Simulation summary

Ru(0001)-(2×2) with 0.25 ML of O in hcp sites, surface Ru atom (bonded to 9 Ru, and to F of the adsorbate; 1.2 Å below the adsorbate-free surface's top heavy atom; one of 3 alike) beside reacted CF (split into CO (with O from the slab, on Ru) and F (on Ru)), surface coverage 0.99 nm⁻² by PBEsol ΔSCF on r2SCAN+rVV10 geometries (remark: its lab check passed, but had no case like this; other products may be lower) -> binding energy of the Ru 3d5/2 photoemission line (zero at the Fermi level, calibrated using one measured line) 279.87 eV, ruthenium 3d5/2 core-electron binding energy shift (ΔCEBE) from the same level in the substrate -0.12 eV